{"compound": "otherwise clean GaN(11-20) surface", "system": "reaction H2(g) + CH3* → H* + CH4(g) (exchange with a surface group; the molecule's H atom bonds to the surface group's C atom, and the rest of the molecule stays on the surface) at a surface Ga atom, H* on an N next to the site, 1.14 nm² cell", "method": "rev-vdW-DF2//r²SCAN+rVV10", "remark": "not checked against measurements", "net reaction energy including product desorption, from separated reactants to separated products [eV]": 0.23, "energy of the adsorbed products relative to the separated reactants, before desorption [eV]": -0.01, "desorption energy of the gaseous product [eV]": 0.24}
{"compound": "first transition state in the aqueous cleavage of the Si-O bond of SiF3-OPO(OH)2 (a cluster model of phosphosilicate glass) by OH⁻", "system": "3 further explicit waters, etchant at 1 mol/L, associative path; at this point: Si-O forms and H transfer", "method": "ωB97M-V/SMD//B3LYP-D4", "Si-O WBO (bond to leaving group)": 0.75, "IAO charge on the central Si atom [e]": 2.08, "IAO charge on the leaving O [e]": -0.99, "Wiberg index for the partially formed Si-O bond": 0.21}
{"compound": "gas-phase reaction SiH3(OMe) → SiH2 + MeOH", "method": "ωB97M(2)//PBE0-D3(BJ)", "remark": "not checked against measurements", "reaction enthalpy at 298 K [kJ/mol]": 314.3}
{"compound": "monoclinic Hf0.5Zr0.5O2 of space group P21/c doped with Y (3.12% of cation sites) and Sc (3.12% of cation sites), compensated by vacancies on 1.56% of O sites", "system": "fully relaxed Hf15Zr15YScO63 supercell, one special quasi-random structure", "method": "HSE06", "remark": "not checked against measurements", "mean optical dielectric constant": 4.33}
{"compound": "4H-SiC", "system": "Ba_Si, 4H, Si(k) site, q = -2, defect concentration 1×10²⁰ cm⁻³, free-carrier scattering neglected", "method": "PBEsol (partly with r²SCAN force constants) + T-matrix and Boltzmann transport", "remark": "the same calculation in r2SCAN missed its lab check on dopants that give free carriers; from a small supercell, whose images affect the defect strongly", "average mass-only phonon-defect scattering rate at 2 THz [ns⁻¹]": 1.8, "average mass-only phonon-defect scattering rate at 3 THz [ns⁻¹]": 16, "average mass-only phonon-defect scattering rate at 4 THz [ns⁻¹]": 170, "average mass-only phonon-defect scattering rate at 6 THz [ns⁻¹]": 170, "average mass-only phonon-defect scattering rate at 8 THz [ns⁻¹]": 64, "average mass-only phonon-defect scattering rate at 12 THz [ns⁻¹]": 65}
{"compound": "6-atom Ir nucleus on a Cu(111) substrate", "system": "no reaction with the surface", "method": "r²SCAN+rVV10", "remark": "this method missed its lab check; a larger cell may hold a lower, longer shape", "energy of the heaped or upright form less the flat-lying form [eV]": 1.62}
{"compound": "Hf0.25Zr0.75O2, tetragonal, S.G. P42/nmc, 3.12% of cation sites occupied by Ge", "system": "fully relaxed Zr24Hf7GeO64 supercell, one special quasi-random structure", "method": "PBEsol", "remark": "not checked against measurements", "calculated VBM–CBM gap (counting any defect levels) [eV]": 4.10}
{"compound": "gaseous HfF3(NMe2)", "system": "name: (dimethylamido)trifluorohafnium", "method": "ωB97M-V//ωB97X-D3(BJ)", "contribution of nitrogen 2p atomic orbitals to the molecular orbital that loses an electron on vertical ionization [%]": 66, "contribution of hydrogen 1s atomic orbitals to the molecular orbital that loses an electron on vertical ionization [%]": 18, "contribution of hafnium 5d atomic orbitals to the molecular orbital that loses an electron on vertical ionization [%]": 8, "contribution of carbon 2p atomic orbitals to the molecular orbital that loses an electron on vertical ionization [%]": 4, "r_rms (ionized orbital, vertical ionization) [Å]": 1.5}
{"compound": "amorphous SiO2 on rutile SnO2(101)", "system": "O atom (bonded to 3 Sn at 2.04 to 2.11 Å; 5.7 Å into the rutile SnO2 from the interface) in a stack", "method": "HSE06", "remark": "one small model of the interface", "IAO partial charge on O in the ground state [e]": -0.89}
{"compound": "TiN(111), with a full layer of NH in the places of the next N", "system": "reaction N-H* + HfCl4 → N-HfCl3* + HCl (first ligand exchange), 0.93 nm² cell", "method": "r²SCAN+rVV10", "Bader charge on the reacting H atom in the transition state [e]": 0.40, "Bader charge on the reacting Hf atom in the transition state [e]": 2.49, "Bader charge on the reacting Cl atom in the transition state [e]": -0.53}
{"compound": "bare W(110)", "system": "reaction [C2H3O2]* + Hf(NMe2)4 → NMe2* + [C2H3O2]Hf(NMe2)3* (Hf(NMe2)4 = tetrakis(dimethylamido)hafnium) at a full inhibitor layer of acetic acid (bound by AcOH → C2H3O2* + ½ H2; 7.4 per nm²), less one molecule per cell,, 1.48 nm² cell, gas at 10 Pa", "method": "transition-state theory on rev-vdW-DF2//r²SCAN+rVV10", "remark": "not checked against measurements; from a constrained structure, not a true saddle; the final products' energy is unknown; with estimated vibrations", "base-10 logarithm of the per-site net rate in s⁻¹ at 150 °C, assuming no competing reactions": -65.4, "base-10 logarithm of the per-site net rate in s⁻¹ at 250 °C, assuming no competing reactions": -54.2, "base-10 logarithm of the per-site net rate in s⁻¹ at 350 °C, assuming no competing reactions": -46.5}
{"compound": "gas-phase dissociation Ta(O)Me2 → Ta(O)Me + CH3", "method": "CCSD(T)//ωB97X-D3(BJ)", "remark": "not checked against measurements", "bond dissociation energy at 0 K [eV]": 3.28}
{"compound": "S–Cr pair (neutral atoms, isolated)", "system": "ΔE = E_pair − ΣE_atom, lowest electronic state identified", "method": "scalar-relativistic CCSD(T)", "remark": "not checked against measurements", "V(r = 1.8 Å) [eV]": -2.053, "V(r = 2 Å) [eV]": -3.059}
{"compound": "TiN(111), with a full layer of O in the places of the next N, and H on one O in three versus amorphous HfO2 with 6.7 OH per nm²", "system": "initial uptake of MoO2Cl2 after the inhibitor acetylacetone (enol) (100 Pa; a layer with a one-molecule gap in each cell wherever it stays), precursor at 10 Pa", "method": "transition-state theory on rev-vdW-DF2//r²SCAN+rVV10 (no better than guessing on published processes)", "remark": "this method missed its lab check on sticking probabilities; first steps on ideal surfaces, not a film's selectivity; one patch of a glass that a learned potential made; the limits are for a further step that takes 1 s or no time; this approach missed its lab check on selectivity; uptake on HfO2 is rough; uptake on oxidised TiN is rough", "lower-bound estimate of the decadic logarithm of the uptake-rate ratio of oxidised TiN to HfO2 at 250 °C": -1.9, "log10(rox-TiN/r_HfO2) upper bound (250 °C)": 0.9}
{"compound": "V–Xe pair (neutral atoms, isolated)", "system": "spin-polarized (unrestricted), lowest state found", "method": "scalar-relativistic r²SCAN", "expectation value of S² at a separation of 0.3 Å": 0.75, "expectation value of S² at a separation of 0.35 Å": 0.76, "expectation value of S² at a separation of 0.4 Å": 3.75, "expectation value of S² at a separation of 0.45 Å": 3.76, "expectation value of S² at a separation of 0.5 Å": 3.76, "expectation value of S² at a separation of 0.6 Å": 3.76}
{"compound": "gas-phase dissociation SiH2(NsBu2) → SiH2 + NsBu2", "method": "B2GP-PLYP-D3(BJ)//ωB97X-D3(BJ)", "remark": "not checked against measurements", "bond dissociation energy at 0 K [eV]": 2.96}
{"compound": "abstraction SiHCl3(g) + CH3(g) → SiHCl2(g) + CH3Cl(g)", "method": "transition-state theory with Eckart tunneling on PBE0-D3(BJ)//ωB97X-D3(BJ)", "log10 of the bimolecular rate constant in cm³/(molecule·s) at 100 °C (high-pressure limit)": -28.5, "log10 of the bimolecular rate constant in cm³/(molecule·s) at 200 °C (high-pressure limit)": -25.1, "log10 of the bimolecular rate constant in cm³/(molecule·s) at 300 °C (high-pressure limit)": -22.8, "log10 of the bimolecular rate constant in cm³/(molecule·s) at 400 °C (high-pressure limit)": -21.2}
{"compound": "SiH3(NiPr2)/InP(110) adsorption system with a bare substrate", "system": "molecular adsorbate, areal density 0.68 nm⁻²", "method": "r²SCAN+rVV10", "net QTAIM charge of the adsorbate [e]": 0.02, "adsorbate-induced shift of the vacuum level [eV]": -0.79}
{"compound": "the reaction CH3NC(CH3)NCH2* + O* → CH3NC(CH3)NCH* + OH* on Rh(111)", "method": "harmonic transition-state theory on optB88-vdW//rev-vdW-DF2", "remark": "the same calculation in rev-vdW-DF2 missed its lab check on barriers", "log₁₀(k1/s⁻¹), forward step, per site with θ = 1 for each adsorbed reactant, T = 200 °C": -0.8, "log₁₀(k1/s⁻¹), forward step, per site with θ = 1 for each adsorbed reactant, T = 300 °C": 1.6, "log₁₀(k1/s⁻¹), forward step, per site with θ = 1 for each adsorbed reactant, T = 400 °C": 3.3, "base-10 logarithm of the per-site reverse rate constant in s⁻¹ at 300 °C and unit coverages": 3.8}
{"compound": "stepped Si(001)-(2×1) (rebonded SB steps, otherwise clean)", "system": "reaction H* + H* → H2(g) (recombinative desorption) at the two atoms of the upper terrace's last dimer (Ge-H and Ge-H), 4.73 nm² supercell", "method": "rev-vdW-DF2//r²SCAN+rVV10", "remark": "not checked against measurements; a structure isn't fully relaxed; the steps were kept buckled, though a level form with spins is lower in some methods", "ΔE_rxn (separated products) [eV]": 0.89, "reaction energy ΔE before by-product desorption, products adsorbed [eV]": 0.84, "desorption energy of the gaseous product [eV]": 0.06}
{"compound": "Al/Ni-terminated NiAl(110) with adsorbed CH3CH(CH3)NCHCH3", "method": "detailed balance with unit sticking on optB88-vdW//rev-vdW-DF2", "remark": "the same calculation in rev-vdW-DF2 missed its lab check on binding energies", "log10 of the thermal desorption rate constant k_des in s⁻¹ at 200 °C": 6.5, "log10 of the thermal desorption rate constant k_des in s⁻¹ at 300 °C": 8.3, "log10 of the thermal desorption rate constant k_des in s⁻¹ at 400 °C": 9.6}
{"compound": "(0001) face of ruthenium with 25% of its hcp hollows filled by oxygen in a 2×2 superstructure", "system": "surface Ru atom (bonded to 9 Ru, and to N of the adsorbate; 1.2 Å below the adsorbate-free surface's top heavy atom) beside intact adsorbed BuNH2, at a coverage of 0.99/nm²", "method": "RPBE ΔSCF on r²SCAN+rVV10 geometries", "remark": "its lab check passed, but had no case like this", "Ru 3d5/2 binding energy (referenced to the Fermi level, calibrated to one measured line) [eV]": 279.72, "XPS chemical shift of Ru 3d5/2 from the substrate component [eV]": -0.27}
{"compound": "[Ru(C3H2O4)2(H2O)2]- (solvent: water)", "system": "octahedral, doublet, ligand bound by 4 carboxyl O; ligand, in any protonation state: malonate", "method": "B3LYP-D4/C-PCM with no outer waters", "maximum harmonic frequency ω_max [1/cm]": 3795}
{"compound": "diamond cubic Si", "space_group": "No. 227", "system": "Al_Si", "method": "HSE06", "remark": "may be too deep; not checked against measurements", "(0/−) defect level above the top of the valence band [eV]": 0.20, "(0/−) defect level below the bottom of the conduction band [eV]": 0.94, "observed": "Si (Fd-3m): defect level above the valence band 68.5 meV (single crystal, for Al, acceptor), defect level above the valence band 70 meV, or 0.07 eV (for Al, acceptor, ground state)"}